DFT results

compound	space group	method	result
NbPt12In3	P4/mmm	r2SCAN	plasma energy ħω_p 2.80 eV; vF,rms 2.96 ×10⁵ m/s; ρλ 20.7 ×10⁻¹⁶ Ω m²; ħω_p,min 2.53 eV; ωp,max 2.92 eV; resistivity scaling figure of merit ρλ for the best axis 18.8 ×10⁻¹⁶ Ω m²
Pd2AuBi2	P4/mbm	r2SCAN	calculated energy gap 0.00 eV
CaFeAuP	P4/nmm	r2SCAN	mean Bader charge on calcium atoms 1.44 e; mean Bader charge on iron atoms 0.43 e; mean Bader charge on gold atoms -0.55 e; mean Bader charge on phosphorus atoms -1.32 e
Nd₄Rh₄Ge₃	C2/c	r2SCAN	ρλ along the worst axis 45.2 ×10⁻¹⁶ Ω m²
MnP2O8	C2/c	r2SCAN+U	conduction-band effective mass along a 3.6 m0; electron effective mass along the b axis 5.7 m0
BaNp₂F₁₁	Ima2	r2SCAN+U	2p-projected electron count per F site in the occupied bands 5.5; fluorine 2p band centre (filled states only, valence band top at zero) -3.93 eV
CuZn(SO₄)₂	P2₁/c	HSE06	calculated Eg^dir 3.92 eV
MgZr4Zn3	P4/mmm	r2SCAN	4d-projected electron count per Zr site in the occupied bands 3.5; centre of gravity of the occupied Zr 4d states with respect to the Fermi energy -1.55 eV; 3d-projected electron count per Zn site in the occupied bands 9.9; centre of gravity of the occupied Zn 3d states with respect to the Fermi energy -7.15 eV